DFT results

formula, space group, theory, result
Ca3Hf3MoN8, R-3m, r2SCAN shifted to the HSE06 gap, computed offset of the absorption onset above the band gap 0.44 eV; photon energy hν at the 10 per micron onset of direct absorption 2.10 eV; direct optical absorption coefficient α at λ = 589 nm 10 per μm; photovoltaic efficiency limit of a 0.5 μm film from direct optical transitions 20.9 %
monoclinic Na₃NiGa₂O₆, No. 12, r2SCAN+U, valence-band separation Ev1 − Ev2 within the VBM spin channel 0.76 eV
monoclinic C₁₃H₁₁ClO₃, No. 4, r2SCAN+rVV10, "pressure derivative of the band gap -91.5 meV/GPa; computed band-gap deformation potential dE_g/d ln V 1.12 eV; computed direct band gap deformation potential ∂Eg,dir/∂ln V 0.52 eV; hydrostatic bulk modulus 12.2 GPa"
Cu2Pd3O8, C2/m, DFT-r2SCAN, me* along b 1.5 m0; effective mass of electrons at an angle of 22° to [101] 2.6 m0; effective mass of electrons at an angle of 11° to [101̄] 27 m0